Within r²SCAN ΔSCF on r²SCAN+rVV10 geometries, a surface O atom (bonded to 2 Hf, and to Al of the adsorbate; level with the adsorbate-free surface's top heavy atom) beside intact adsorbed AlEt3 on bare (001) surface of monoclinic HfO2 (at a coverage of 0.95/nm²) (remark: its lab check passed, but had no case like this; the surface is metastable, as it has a lower form; at best metastable, as a reacted form is lower) is found to have an O 1s BE (vs. E_vac of the adsorbate-free surface, one-point calibration to experiment) of 535.97 eV, an O 1s relative binding energy (substrate line set to zero) of -0.08 eV, a ΔBE_initial(O 1s) vs. substrate peak of -0.34 eV and a final-state (screening) contribution to the O 1s binding energy shift from the substrate line of 0.26 eV.
Within HSE06 ΔSCF on r²SCAN+rVV10 geometries, a surface O atom (bonded to 3 Al, and to In of the adsorbate; 0.1 Å below the adsorbate-free surface's top heavy atom; one of 3 alike) beside intact adsorbed InCl3 on clean α-Al2O3(0001) (at a coverage of 0.73/nm²) (remark: its lab check passed, but had no case like this) is found to have an O 1s BE (vs. E_vac of the adsorbate-free surface, one-point calibration to experiment) of 536.09 eV and an O 1s relative binding energy (substrate line set to zero) of 0.86 eV.